r²SCAN run on Ag2 Be1 Ge1 S4 in I-4 finished: calculated direct band gap = 1.94 eV
HSE run on Ba2SnSe3F2 in Pnma finished: calculated direct band gap = 2.77 eV
r2SCAN+rVV10 run on CdAsP in Pna21 finished: calculated direct band gap = 1.51 eV
HSE run on scheelite CaWO4 finished: calculated direct band gap = 5.71 eV
HSE run on Ga5As3Te3 in Cm finished: calculated direct band gap = 0.31 eV
r2SCAN+rVV10 run on rock-salt CaS finished: calculated direct band gap = 3.58 eV; vs expt.: smallest direct gap = 5.3 eV
HSE run on scheelite SrWO4 finished: calculated direct band gap = 6.07 eV
HSEsol run on Cs1 Mg1 P1 in P4/nmm finished: calculated direct band gap = 1.97 eV, calculated band-gap energy (incl. SOC) = 1.90 eV, volumetric mass density = 3.71 g/cm3, E_hull (compound itself excluded from the hull) = -147 meV per atom